{"compound": "C4H6ClN3Zn", "space_group": "P2_1/c, #14", "method": "r2SCAN+rVV10", "energy of exfoliation [meV Å⁻²]": 15.7, "E_exf per atom [meV atom⁻¹]": 24, "ionization potential (IP) of the isolated layer [eV]": 7.49, "monolayer electron affinity χ [eV]": 2.44, "geometric thickness of one layer (without vdW radii) [Å]": 7.28}
{"compound": "GaRhO3", "space_group": "Cmc21", "method": "r2SCAN+rVV10", "energy of exfoliation [meV Å⁻²]": 48.2, "E_exf per atom [meV atom⁻¹]": 75, "exfoliation energy of the unrelaxed monolayer [meV Å⁻²]": 59.9, "ionization potential (IP) of the isolated layer [eV]": 5.80}
{"compound": "Cl3NW", "space_group": "P-1, #2", "method": "r2SCAN+rVV10", "energy of exfoliation [meV Å⁻²]": 10.1, "E_exf per atom [meV atom⁻¹]": 37, "ionization potential (IP) of the isolated layer [eV]": 7.74}
{"compound": "AgSb", "space_group": "Cmcm, #63", "method": "r2SCAN+rVV10", "energy of exfoliation [meV Å⁻²]": 48.3, "E_exf per atom [meV atom⁻¹]": 152, "single-layer electronic density of states at the Fermi energy [per eV per atom]": 0.31, "monolayer WF [eV]": 4.57, "geometric thickness of one layer (without vdW radii) [Å]": 4.60}
{"compound": "MnNbSe4", "space_group": "P2/m, #10", "method": "r2SCAN+rVV10", "energy of exfoliation [meV Å⁻²]": 22.2, "E_exf per atom [meV atom⁻¹]": 82, "exfoliation energy relative to a lower-energy bulk stacking [meV Å⁻²]": 22.5, "single-layer electronic density of states at the Fermi energy [per eV per atom]": 0.37, "monolayer WF [eV]": 5.34}
{"compound": "C10H16CaCuO10", "space_group": "P-1, #2", "method": "r2SCAN+rVV10", "energy of exfoliation [meV Å⁻²]": 11.9, "E_exf per atom [meV atom⁻¹]": 14, "ionization potential (IP) of the isolated layer [eV]": 5.55, "monolayer electron affinity χ [eV]": 3.69}
{"compound": "TaTe2", "space_group": "C2/m", "method": "r2SCAN+rVV10", "energy of exfoliation [meV Å⁻²]": 20.9, "E_exf per atom [meV atom⁻¹]": 84, "exfoliation energy relative to a lower-energy bulk stacking [meV Å⁻²]": 21.4}
{"compound": "AlSe", "space_group": "P-6m2, #187", "method": "r2SCAN+rVV10", "energy of exfoliation [meV Å⁻²]": 14.3, "E_exf per atom [meV atom⁻¹]": 44, "ionization potential (IP) of the isolated layer [eV]": 6.07, "monolayer electron affinity χ [eV]": 3.78}
{"compound": "Se2Ti", "space_group": "P6_3mc, #186", "method": "r2SCAN+rVV10", "energy of exfoliation [meV Å⁻²]": 20.1, "E_exf per atom [meV atom⁻¹]": 73, "single-layer electronic density of states at the Fermi energy [per eV per atom]": 0.21, "monolayer band overlap [eV]": 0.24, "monolayer WF [eV]": 5.46}
{"compound": "In2CrTe4", "space_group": "P-3m1", "method": "r2SCAN+rVV10", "energy of exfoliation [meV Å⁻²]": 16.2, "E_exf per atom [meV atom⁻¹]": 37, "single-layer electronic density of states at the Fermi energy [per eV per atom]": 0.22, "monolayer WF [eV]": 3.93}
{"compound": "C14H16N2O6Zn", "space_group": "P21/c", "method": "r2SCAN+rVV10", "energy of exfoliation [meV Å⁻²]": 21.9, "E_exf per atom [meV atom⁻¹]": 35, "exfoliation energy of the unrelaxed monolayer [meV Å⁻²]": 30.3, "ionization potential (IP) of the isolated layer [eV]": 5.42, "monolayer electron affinity χ [eV]": 1.81}
{"compound": "AlSiTe3", "space_group": "P-31m", "method": "r2SCAN+rVV10", "energy of exfoliation [meV Å⁻²]": 16.2, "E_exf per atom [meV atom⁻¹]": 66, "exfoliation energy relative to a lower-energy bulk stacking [meV Å⁻²]": 16.8}
{"compound": "Cl2CrI", "space_group": "C2/m, #12", "method": "r2SCAN+U+rVV10", "energy of exfoliation [meV Å⁻²]": 13.2, "E_exf per atom [meV atom⁻¹]": 57, "ionization potential (IP) of the isolated layer [eV]": 6.86}
{"compound": "BS", "space_group": "R-3m, #166", "method": "r2SCAN+rVV10", "energy of exfoliation [meV Å⁻²]": 18.0, "E_exf per atom [meV atom⁻¹]": 36, "ionization potential (IP) of the isolated layer [eV]": 6.13, "monolayer electron affinity χ [eV]": 2.88}
{"compound": "Mg3MnI8", "space_group": "R-3m", "method": "r2SCAN+U+rVV10", "energy of exfoliation [meV Å⁻²]": 12.0, "E_exf per atom [meV atom⁻¹]": 60, "ionization potential (IP) of the isolated layer [eV]": 6.40}
{"compound": "PaOTeBr", "space_group": "R3m", "method": "r2SCAN+rVV10", "energy of exfoliation [meV Å⁻²]": 18.1, "E_exf per atom [meV atom⁻¹]": 59, "ionization potential (IP) of the isolated layer [eV]": 5.45}